Task: estimate the r²SCAN+rVV10 result for SiYBOx glass (Si:Y:B = 77:18:5) (remark: a learned potential made the glass).
Answer: ε_∞ 2.47 and ε_s 5.92

Task: estimate the r²SCAN+rVV10 result for Sn0.44In0.29Zn0.17W0.1Ox glass (remark: a learned potential made the glass; this method failed its lab check; its conductivities tend to be low).
Answer: thermal conductivity at room temperature from Allen-Feldman theory 0.743 W/m·K and thermal diffusivity coefficient at room temperature 0.303 mm²/s

Task: estimate the r²SCAN result for tungsten-boron-nitrogen glass (60 at.% W, 20 at.% B and 20 at.% N) (remark: a learned potential made the glass).
Answer: specific heat capacity in the harmonic approximation at 100 K 0.0969 J/g·K, specific heat capacity in the harmonic approximation at 150 K 0.126 J/g·K, specific heat capacity in the harmonic approximation at 200 K 0.147 J/g·K, specific heat capacity in the harmonic approximation at 250 K 0.162 J/g·K, specific heat capacity in the harmonic approximation at room temperature 0.174 J/g·K and specific heat capacity in the harmonic approximation at 400 K 0.189 J/g·K

Task: estimate the r²SCAN+rVV10 result for amorphous Si73C27 at 2.199 g/cm³ (remark: a learned potential made the glass).
Answer: specific heat capacity in the harmonic approximation at 100 K 0.251 J/g·K, specific heat capacity in the harmonic approximation at 150 K 0.428 J/g·K, specific heat capacity in the harmonic approximation at 200 K 0.569 J/g·K, specific heat capacity in the harmonic approximation at 250 K 0.675 J/g·K, specific heat capacity in the harmonic approximation at room temperature 0.753 J/g·K and specific heat capacity in the harmonic approximation at 400 K 0.856 J/g·K

Task: estimate the r²SCAN+rVV10 result for Ge–Sb–Te–Se glass (30 at.% Ge, 15 at.% Sb, 18 at.% Te and 37 at.% Se) (remark: a learned potential made the glass; this method failed its lab check; its conductivities tend to be low).
Answer: Allen–Feldman thermal conductivity κ_AF at T = 600 K 0.164 W/m·K

Q: What does r²SCAN with HSE06's shift give for Ge–Te–S glass (38 at.% Ge, 24 at.% Te and 38 at.% S) (remark: a learned potential made the glass; this method failed a lab check: Tauc gap, between like materials)?
A: The computed Tauc gap is 0.968 eV.

Task: estimate the r²SCAN+rVV10 result for Ge–As–Se glass (28 at.% Ge, 21 at.% As and 51 at.% Se) (remark: a learned potential made the glass; this method failed its lab check; its conductivities tend to be low).
Answer: thermal conductivity at room temperature from Allen-Feldman theory 0.166 W/m·K and thermal diffusivity coefficient at room temperature 0.120 mm²/s

Q: What does r²SCAN+rVV10 give for Ge–Te glass (43 at.% Ge and 57 at.% Te) (remark: a learned potential made the glass)?
A: The specific heat capacity in the harmonic approximation at 100 K is 0.189 J/g·K, the specific heat capacity in the harmonic approximation at 150 K is 0.214 J/g·K, the specific heat capacity in the harmonic approximation at 200 K is 0.224 J/g·K, the specific heat capacity in the harmonic approximation at 250 K is 0.230 J/g·K, the specific heat capacity in the harmonic approximation at room temperature is 0.233 J/g·K and the specific heat capacity in the harmonic approximation at 400 K is 0.236 J/g·K.

Task: estimate the r²SCAN+rVV10 result for amorphous Hf50La39Zr11 oxynitride with 13% N (remark: a learned potential made the glass; this method failed its lab check; its conductivities tend to be low).
Answer: Allen–Feldman thermal conductivity κ_AF at T = 600 K 0.868 W/m·K

Q: What does r²SCAN+rVV10 give for germanium-sulfur glass (40 at.% Ge and 60 at.% S) (remark: a learned potential made the glass)?
A: The ρ is 3.140 g/cc, the Young's modulus is 25.517 GPa, the mean coordination is 2.753, the average bond distance is 2.272 Å and the per-atom formation energy is -0.247 eV per atom.

Task: estimate the r²SCAN+rVV10 result for Si0.581N0.419:H glass (26 at.% H, density 2.495 g/cm³) (remark: a learned potential made the glass).
Answer: ε_∞ 6.38 and ε_s 11.2

Q: What does r²SCAN+rVV10 give for Zn0.57Al0.18Si0.18Sn0.07Ox glass (remark: a learned potential made the glass; this method failed its lab check; its conductivities tend to be low)?
A: The Allen–Feldman thermal conductivity κ_AF at T = 100 K is 0.420 W/m·K, the Allen–Feldman thermal conductivity κ_AF at T = 150 K is 0.555 W/m·K, the Allen–Feldman thermal conductivity κ_AF at T = 200 K is 0.646 W/m·K, the Allen–Feldman thermal conductivity κ_AF at T = 250 K is 0.709 W/m·K, the Allen–Feldman thermal conductivity κ_AF at T = 400 K is 0.809 W/m·K and the Allen–Feldman thermal conductivity κ_AF at T = 500 K is 0.840 W/m·K.

Task: estimate the r²SCAN+rVV10 result for Ta0.5Ti0.3Bi0.2Ox glass (remark: a learned potential made the glass; this method failed its lab check; its conductivities tend to be low).
Answer: Allen–Feldman thermal conductivity κ_AF at T = 100 K 0.349 W/m·K, Allen–Feldman thermal conductivity κ_AF at T = 150 K 0.488 W/m·K, Allen–Feldman thermal conductivity κ_AF at T = 200 K 0.592 W/m·K, Allen–Feldman thermal conductivity κ_AF at T = 250 K 0.669 W/m·K, Allen–Feldman thermal conductivity κ_AF at T = 400 K 0.797 W/m·K and Allen–Feldman thermal conductivity κ_AF at T = 500 K 0.838 W/m·K

Q: What does r²SCAN give for silicon-nitrogen glass (61 at.% Si and 39 at.% N, density 2.618 g/cm³) (remark: a learned potential made the glass)?
A: The low-frequency dielectric constant is 12.929.

Task: estimate the r²SCAN+rVV10 result for amorphous C85H15 at 2.180 g/cm³ (remark: a learned potential made the glass).
Answer: minimum thermal conductivity κ_min at room temperature from the Cahill model 1.9 W/m·K, Cahill–Pohl κ_min in the high-temperature limit 3.6 W/m·K, longitudinal acoustic velocity 11.7 km/s and transverse sound speed c_T 6.79 km/s

Task: estimate the r²SCAN+rVV10 result for Al0.4Mg0.31Si0.29Ox glass (remark: a learned potential made the glass; this method failed its lab check; its conductivities tend to be low).
Answer: Allen–Feldman thermal conductivity κ_AF at T = 600 K 1.47 W/m·K

Task: estimate the r²SCAN+rVV10 result for amorphous Si53Ca47 oxynitride with 16% N (remark: a learned potential made the glass).
Answer: minimum thermal conductivity κ_min at room temperature from the Cahill model 1.1 W/m·K, Cahill–Pohl κ_min in the high-temperature limit 1.3 W/m·K, longitudinal acoustic velocity 6.43 km/s and transverse sound speed c_T 3.53 km/s

Task: estimate the r²SCAN+rVV10 result for In0.55Ge0.21Sn0.14W0.1Ox glass (remark: a learned potential made the glass).
Answer: minimum thermal conductivity κ_min at room temperature from the Cahill model 0.84 W/m·K, Cahill–Pohl κ_min in the high-temperature limit 0.92 W/m·K, longitudinal acoustic velocity 4.62 km/s and transverse sound speed c_T 2.35 km/s

Task: estimate the r²SCAN+rVV10 result for Ge–As–Te glass (15 at.% Ge, 16 at.% As and 69 at.% Te) (remark: a learned potential made the glass; this method failed its lab check; its conductivities tend to be low).
Answer: Allen–Feldman thermal conductivity κ_AF at T = 600 K 0.129 W/m·K

Task: estimate the a learned potential result for amorphous Ge37Sb17Te46.
Answer: ρ 5.610 g/cc, number density (ρ_N) 31.790 atoms/nm³ and mean coordination number ⟨r⟩ 3.182

Q: What does r²SCAN+rVV10 give for Ta0.4Si0.39Hf0.21Ox glass (remark: a learned potential made the glass)?
A: The minimum thermal conductivity κ_min at room temperature from the Cahill model is 0.77 W/m·K, the Cahill–Pohl κ_min in the high-temperature limit is 0.83 W/m·K, the longitudinal acoustic velocity is 4.13 km/s and the transverse sound speed c_T is 2.32 km/s.

Q: What does r²SCAN+rVV10 give for Ta0.5La0.31Hf0.19Ox glass (remark: a learned potential made the glass)?
A: The mean Born charge of Hf is 5.04 e, the mean Born charge of La is 4.37 e, the mean Born charge of O is -2.45 e and the mean Born charge of Ta is 5.62 e.

Q: What does HSE give for Al-site Mg in zirconium-aluminum-oxygen glass (18.2 at.% Zr, 18.2 at.% Al and 63.6 at.% O) (site-to-site average) (remark: this method failed its lab check; a learned potential made the glass)?
A: The (0/−) level relative to the valence band maximum is 1.02 eV and the (0/−) level's depth below the conduction band minimum is 4.25 eV.

Q: What does r²SCAN+rVV10 give for Ge–Se glass (36 at.% Ge and 64 at.% Se) (remark: a learned potential made the glass)?
A: The mean Born charge of Ge is 2.29 e and the mean Born charge of Se is -1.29 e.